First-principles data

the gas-phase reaction [GaH2(OH)]2 → 2 GaH2(OH) by a collision-limit estimate on PBE0-D3(BJ) (remark: not checked against measurements) => log10 of an upper bound on the high-pressure rate constant in s⁻¹ (200 °C) -0.2, log10 of an upper bound on the high-pressure rate constant in s⁻¹ (300 °C) 3.1, log10 of an upper bound on the high-pressure rate constant in s⁻¹ (400 °C) 5.4
ordered inverse spinel dizinc stannate [No. 91], Pb substitutional on Sn by r2SCAN (remark: this charge state isn't settled) => distance from the Pb atom to its nearest neighbour, O (charge +1) 2.11 Å, displacement of the Pb atom from the lattice site (charge +1) 0.03 Å
gaseous EtNH2, name: ethylamine by binary-encounter-Bethe (BEB) theory on Hartree-Fock orbitals with an ωB97M-V threshold (remark: not checked against measurements) => electron-impact ionization rate coefficient (Maxwellian electrons, kT = 2 eV) 1.7e-16 m³/s, electron-impact ionization rate coefficient (Maxwellian electrons, kT = 3 eV) 1.4e-15 m³/s, electron-impact ionization rate coefficient (Maxwellian electrons, kT = 5 eV) 9.3e-15 m³/s, electron-impact ionization rate coefficient (Maxwellian electrons, kT = 10 eV) 5.2e-14 m³/s
Ta_6 cluster on low-cristobalite SiO2(101) with 4.9 single silanol groups per square nanometre, lowest total energy among the structures sampled, no cluster-surface reaction by r²SCAN+rVV10 (remark: this method missed its lab check; may include a change of the surface itself; rests on an intact structure that is metastable against reacting with the surface) => binding energy per atom against isolated adatoms (positive if bound) 4.01 eV, energy per atom relative to the bulk metal 3.08 eV, binding energy per atom against free atoms (positive if bound) 5.23 eV, energy to split into adsorbed clusters of 4 and 2 atoms 6.56 eV, energy to split into adsorbed clusters of 3 and 3 atoms 6.90 eV
restructured amorphous InGaZnO4 surface bearing OH groups following uptake of 3.4 HCl per nm², reaction HCl(g) → HCl(surface, split or whole), 1.16 nm² supercell by RPBE//r²SCAN+rVV10 (remark: not checked against measurements; a rebuilt layer, which a real surface needn't reach; one patch of a glass that a learned potential made) => mean reaction energy (from zero up to this coverage) -0.92 eV, mean reaction energy (from 1.7 per nm² up to this coverage) -0.61 eV
gas-phase dissociative ionization e⁻ + Rh(EtCp)(C2H4) → Rh(EtCp)⁺ + C2H4 + 2 e⁻ by ωB97M-V//ωB97X-D3(BJ) (remark: not checked against measurements) => thermochemical threshold energy at 0 K 8.04 eV
YZnGa [No. 194], r2SCAN lattice parameters and atomic positions by LAK => mean Fermi velocity 6.19 ×10⁵ m/s
tetragonal (P42/nmc) ZrO2 with Ce on 6.25% of the cation sites, the dopants occupying adjacent cation planes in turn, normal to the c axis of the polar phase, Zr30Ce2O64 cell at its equilibrium lattice parameters by HSE06 on r²SCAN+rVV10 geometries (remark: not checked against measurements) => theoretical band gap (counting any defect levels) 4.20 eV
CoSi2 [Fm-3m], free-standing 0.75 nm thick (110) film, 4 atomic layers, with 5 H atoms/nm² adsorbed in an ordered layer on the top face, 300 K, current along [001] by RPBE on rescaled r²SCAN geometries (remark: not checked against measurements) => ballistic conductance per width 4.80 G₀/nm, ballistic conductance per cross-sectional area 0.489 ×10¹⁵ S/m², ratio to the bulk's ballistic conductance per area 0.621, ratio to the bulk's conductivity (at the same constant relaxation time) 0.242, ratio to the clean film's ballistic conductance (along the same crystal direction) 0.753
ordered In0.125Al0.875N [No. 8], C substitutional on Al, ordered alloy, 4-fold N-coordinated 4b site, mean host bond length 1.89 Å, μ(C) = 0 eV and μ(Al) = -3.06 eV with respect to the elements by r²SCAN with HSE06 band edges (remark: not checked against measurements) => formation energy with Fermi level at valence band top (charge +1) 1.10 eV, formation energy with Fermi level at valence band top (charge 0) 4.40 eV, formation energy with Fermi level at valence band top (charge -1) 8.34 eV, formation energy with Fermi level at valence band top (charge -2) 13.23 eV, formation energy with Fermi level in mid gap 3.37 eV
amorphous In-Ga-Zn oxide (In:Ga:Zn = 2:1:3), O atom (bonded to 1 In and 3 Zn; 2.93 Å from the defect) at interstitial H (charge -1; as H on metal; nearest metals Zn at 1.7 Å, In at 2.0 Å, Zn at 3.0 Å, In at 3.0 Å and Zn at 3.5 Å) by LAK on r²SCAN geometries (remark: such values missed their lab check; a learned potential made the glass; usually not the lowest form at this charge; the sign means little, as η is near 1) => quadrupole coupling C_Q of ¹⁷O -2.50 MHz
SiH2F2 on Si-terminated tetragonal MoSi2(112) by optB88-vdW//rev-vdW-DF2 (remark: the same calculation in rev-vdW-DF2 missed its lab check on binding energies) => harmonic free energy of adsorption at 10 Pa (200 °C) 0.78 eV, harmonic free energy of adsorption at 10 Pa (300 °C) 0.99 eV, harmonic free energy of adsorption at 10 Pa (400 °C) 1.20 eV
rutile titanium(IV) oxide, Al substitutional on Ti paired with a vacant O site, charge +2, spin 1/2, about C1 symmetry, nucleus: Ti with 6 O at 1.87 to 2.18 Å, 2.18 Å from the atom with the most spin by r²SCAN on HSE06 geometries => quadrupole coupling eQVzz/h of ⁴⁷Ti -23.5 MHz, net spin on the atom (in its Voronoi cell) -0.019 electrons
hydroxylated m-HfO2(-111), OH_t = 2.3 nm⁻² and OH_br = 2.3 nm⁻² (t = terminal, br = bridging), reaction O-Hf(NMe2)3* + H2O → O-Hf(NMe2)2(OH)* + HNMe2 (co-reactant's ligand exchange; following O-H* + Hf(NMe2)4 → O-Hf(NMe2)3* + HNMe2; the grafted Hf is bonded to two O of the surface), 1.31 nm² supercell by transition-state theory on ωB97M-V//r²SCAN+rVV10 (remark: r2SCAN+rVV10 missed its lab check on barriers; the barrier may be largely the molecule's release from another site) => log10 of the rate of crossing the barrier in s⁻¹ (from the gas at 1 Torr, per free site, 300 °C) 0.1, log10 of the rate of crossing the barrier in s⁻¹ (from the gas at 1 Torr, per free site, 400 °C) 0.4, log10 of the rate constant of crossing the barrier in s⁻¹ (from the adsorbed state, 100 °C) -6.7, log10 of the rate constant of crossing the barrier in s⁻¹ (from the adsorbed state, 200 °C) -2.5, log10 of the rate constant of crossing the barrier in s⁻¹ (from the adsorbed state, 300 °C) 0.2, log10 of the rate constant of crossing the barrier in s⁻¹ (from the adsorbed state, 400 °C) 2.1
reaction CH3C(CH2)(CH3)NH2* + O* → CH3C(CH)(CH3)NH2* + OH* on the Mo(110) surface by harmonic transition-state theory on optB88-vdW//rev-vdW-DF2 (remark: the same calculation in rev-vdW-DF2 missed its lab check on barriers) => log10 of the forward rate constant in s⁻¹ (200 °C, per site at unit coverages) -1.2, log10 of the forward rate constant in s⁻¹ (300 °C, per site at unit coverages) 1.3, log10 of the forward rate constant in s⁻¹ (400 °C, per site at unit coverages) 3.0, log10 of the backward rate constant in s⁻¹ (300 °C, per site at unit coverages) 5.7
beta-trisilicon tetranitride, B substitutional on Si paired with a vacant N site, charge 0, on the N site with 3 Si at 1.73 Å, atom: B with 3 N at 1.47 to 1.50 Å, part of the defect by r²SCAN ΔSCF (remark: such values missed their lab check, which had only other elements) => core-level B 1s binding-energy shift (relative to B on Si's site at charge -1) 0.53 eV, initial-state part of the B 1s shift (relative to B on Si's site at charge -1) 0.51 eV, final-state (screening) part of the B 1s shift (relative to B on Si's site at charge -1) 0.02 eV